Calculations on a Cd-for-Si substitution (Cd_Si) in 4H-silicon carbide (4H polytype, charge +1, spin 3/2, on the hexagonal site of Si, about C3v symmetry, nucleus: Si with 4 C at 1.86 to 1.88 Å, 1.86 Å from the atom with the most spin, mean of 3 alike, the higher in isotropic coupling's size of 2 such) with PBEsol on HSE06 geometries (remark: the isotropic part lacks core polarization) yield an isotropic ²⁹Si hyperfine coupling a of 4.21 MHz and an axial ²⁹Si hyperfine coupling b (A∥ = a + 2b) of -0.36 MHz.

With HSE06, we obtain for substitutional Ga next to substitutional Au (Ga_Si–Au_Si) in silicon (Si) (charge +1, spin 1/2, about Cs symmetry, nucleus: Si with 4 Si at 2.36 Å, 3.78 Å from the atom with the most spin) (remark: the isotropic part lacks core polarization) an isotropic ²⁹Si hyperfine coupling a of -9.52 MHz and an axial ²⁹Si hyperfine coupling b (A∥ = a + 2b) of -3.14 MHz.

Calculations on a Hf-for-Si substitution next to a C-for-Si substitution (Hf_Si–C_Si) in β-silicon nitride [P6₃/m] (charge -1, spin 1/2, about Cs symmetry, nucleus: Si with 4 N at 1.73 to 1.74 Å, 2.65 Å from the atom with the most spin, mean of 2 alike) with r²SCAN on HSE06 geometries (remark: the isotropic part lacks core polarization) yield an isotropic ²⁹Si hyperfine coupling a of -30.1 MHz and an axial ²⁹Si hyperfine coupling b (A∥ = a + 2b) of -1.96 MHz.

With DD-PBE0 on HSE06 geometries, we obtain for Pb on Si's site in α-quartz SiO2 [P3221] (charge -1, spin 1/2, about C1 symmetry, nucleus: Si with 4 O at 1.57 to 1.63 Å, 3.39 Å from the atom with the most spin) (remark: the isotropic part lacks core polarization) an isotropic ²⁹Si hyperfine coupling a of -12.3 MHz and an axial ²⁹Si hyperfine coupling b (A∥ = a + 2b) of -1.26 MHz.

With PBEsol on HSE06 geometries, we obtain for N on O's site next to N on O's site in HfSiO4 [I41/amd] (charge +1, spin 1/2, about C1 symmetry, nucleus: Si with 3 O at 1.62 Å and 1 N at 1.76 Å, 2.56 Å from the atom with the most spin) (remark: a lower, rearranged state exists; the isotropic part lacks core polarization) an isotropic ²⁹Si hyperfine coupling a of -57.6 MHz and an axial ²⁹Si hyperfine coupling b (A∥ = a + 2b) of -6.18 MHz.

Calculations on Al on Y's site next to Si on Y's site in cubic Y2O3 [Ia-3] (charge 0, spin 1/2, on the Y site with 6 O at a mean 2.28 Å and the Y site with 6 O at a mean 2.28 Å, about C1 symmetry, nucleus: Si with 4 O at 1.66 to 1.69 Å, part of the defect, 3.81 Å from the atom with the most spin) with DD-PBE0 on HSE06 geometries (remark: this charge is never the stable one; the isotropic part lacks core polarization) yield an isotropic ²⁹Si hyperfine coupling a of -18.0 MHz and an axial ²⁹Si hyperfine coupling b (A∥ = a + 2b) of -0.69 MHz.

Calculations on a Si-for-La substitution next to a Ge-for-La substitution (Si_La–Ge_La) in hexagonal lanthana (charge -1, spin 1/2, about C1 symmetry, nucleus: Si with 4 O at 1.62 to 1.68 Å and 1 La at 3.22 Å, part of the defect, 4.25 Å from the atom with the most spin) with HSE06 (remark: this charge is never the stable one; the isotropic part lacks core polarization) yield an isotropic ²⁹Si hyperfine coupling a of -5.59 MHz and an axial ²⁹Si hyperfine coupling b (A∥ = a + 2b) of -0.31 MHz.

Calculations on Si on Hf's site next to Ta on Hf's site in HfO2 [Pca21] (charge -2, spin 1/2, about C1 symmetry, nucleus: Si with 3 O at 1.75 to 1.83 Å, part of the defect, 3.6 Å from the atom with the most spin) with HSE06 (remark: the electron may be partly the host's own; the isotropic part lacks core polarization) yield an isotropic ²⁹Si hyperfine coupling a of 4.08 MHz and an axial ²⁹Si hyperfine coupling b (A∥ = a + 2b) of -0.29 MHz.

Calculations on Ca on Al's site next to Si on Al's site in α-Al2O3 [R-3c] (charge +1, spin 1/2, about C1 symmetry, nucleus: Si with 6 O at 1.80 to 1.84 Å, part of the defect, 5.28 Å from the atom with the most spin) with HSE06 (remark: the isotropic part lacks core polarization) yield an isotropic ²⁹Si hyperfine coupling a of 0.21 MHz and an axial ²⁹Si hyperfine coupling b (A∥ = a + 2b) of -0.14 MHz.

With r²SCAN on HSE06 geometries, we obtain for an interstitial vanadium atom in zinc blende Si₀.₅Ge₀.₅ (an ordered alloy, charge +1, spin 2, about Td symmetry, nucleus: Si with 4 Ge at 2.40 Å, 4.62 Å from the atom with the most spin, mean of 12 alike) (remark: the ground state is unsure; a mean over unlike nuclei or directions; the isotropic part lacks core polarization) an isotropic ²⁹Si hyperfine coupling a of -3.19 MHz and an axial ²⁹Si hyperfine coupling b (A∥ = a + 2b) of -0.08 MHz.